Simulation summary

Q: What does PBEsol give for rock salt NbN (keeping the ZrN lattice) (remark: doubtful)?
A: The average Fermi velocity is 7.279 10⁵ m/s.

Q: What does PBE give for indium nitride (InN) (P-6m2)?
A: The average Fermi velocity is 4.010 10⁵ m/s and the energy relative to wurtzite is 581.8 meV/atom.

Task: estimate the LDA result for Cu3Co intermetallic (Cmmm).
Answer: average Fermi velocity 3.807 10⁵ m/s, electron spin polarization in an energy window around EF -47.70 % and maximum spin magnetic moment on a single atom 1.306 Bohr magnetons

Task: estimate the PBEsol result for FeCdOS (R3m).
Answer: average Fermi velocity 1.889 10⁵ m/s, electron spin polarization in an energy window around EF -54.13 % and maximum spin magnetic moment on a single atom 3.261 Bohr magnetons